Calculated properties

v2-sregTM run on Te2As2S, nanosheet, two layers, parallel, Te over As finished: electron affinity = 3.96 eV
rVV10 run on GaAlSeS, nanosheet (remark: doubtful) finished: electron affinity = 3.56 eV
BEEF-vdW run on GaTeSiAs, nanosheet, two layers, turned 180°, Te over As (remark: doubtful) finished: electron affinity = 4.83 eV
DFT-LDA run on BSe (boron monoselenide), nanosheet, two layers, turned 180°, Se over a hollow finished: electron affinity = 3.34 eV